Q: What does r2SCAN+rVV10 shifted to the HSE06 gap give for Rb2Ra2O3 (C2/m)?
A: The refractive index at 589 nm (along b) is 2.01, the refractive index at 589 nm (at 33° from a) is 2.02 and the refractive index at 589 nm (at 45° from c) is 2.27.

Task: estimate the r2SCAN+rVV10 result for Fr5InCl6 (C2/m).
Answer: field gradient Vzz (In) 0.58 ×10²¹ V/m², field gradient's asymmetry (In) 0.14, quadrupole coupling size (In) 10.7 MHz and highest NQR line (In) 1.79 MHz

Task: estimate the r2SCAN+U result for PbCu2(TeO3)2Cl2 (P21).
Answer: Curie temperature 15 K, mean field temperature 43 K, Curie Weiss temperature -50 K and magnon bandwidth 22 meV

Task: estimate the HSE06 result for FrRbVSe3 (C2/m).
Answer: theoretical band gap 2.27 eV

Task: estimate the r2SCAN result for HfCoNiAl (F-43m).
Answer: interband ε2 (3 eV) 8.7 and interband ε2 (5 eV) 14

Task: estimate the r2SCAN result for K3VMo3O13·2H2O (C2/m).
Answer: energy above hull 8 meV/atom, cohesive energy 4.93 eV/atom and density 3.41 g/cm³

Q: What does HSE06 give for Ba2AlMoO6 (I4/mmm)?
A: The sizes of the largest moments within atomic spheres (Mo) is 0.50 μB.

Q: What does r2SCAN+rVV10 give for Ca3Th2PuAs6 (C2/m)?
A: The hole mass (along b) is 0.77 m_e, the hole mass (along [10−1]) is 1.1 m_e and the hole mass (along [101]) is 1.3 m_e.